Ta3Rh4Cu (Pmma) by r2SCAN => nearest neighbours (Ta–Rh) 2.62 Å, nearest neighbours (Rh–Cu) 2.70 Å
Mg2RuIn (Imm2) by r2SCAN => nearest neighbours (Mg–Ru) 2.74 Å, nearest neighbours (Ru–In) 2.78 Å
Fr4TlSbCl12 (P4/mmm) by r²SCAN+rVV10 => nearest neighbours (Sb–Cl) 2.39 Å, nearest neighbours (Tl–Cl) 2.60 Å, nearest neighbours (Fr–Cl) 3.56 Å
SrPdNpSe3 (P21/m) by r²SCAN+rVV10 => nearest neighbours (Pd–Se) 2.51 Å, nearest neighbours (Np–Se) 2.78 Å, nearest neighbours (Sr–Se) 3.14 Å
SrIrGe (P213) by r2SCAN => nearest neighbours (Ir–Ge) 2.38 Å, nearest neighbours (Sr–Ir) 3.11 Å
Sc4FePt3 (P4/mmm) by r2SCAN => nearest neighbours (Sc–Fe) 2.80 Å, nearest neighbours (Sc–Pt) 2.81 Å
WGeAs (C2/m) by r2SCAN => nearest neighbours (As–As) 2.43 Å, nearest neighbours (W–As) 2.55 Å, nearest neighbours (W–Ge) 2.69 Å
LaRhSn3 (I4mm) by r2SCAN => nearest neighbours (Rh–Sn) 2.53 Å, nearest neighbours (La–Sn) 3.45 Å